DFT results

At the DFT-r2SCAN level, V<sub>2</sub>Ni<sub>3</sub> (Cmcm, no. 63) shows a V<sub>zz</sub> at the V nucleus of 0.41 ×10²¹ V/m², an electric field gradient asymmetry η at the vanadium nucleus of 0.27, a V quadrupolar coupling constant C<sub>Q</sub> (absolute value) of 0.513 MHz and a frequency of the uppermost V NQR line of 0.109 MHz.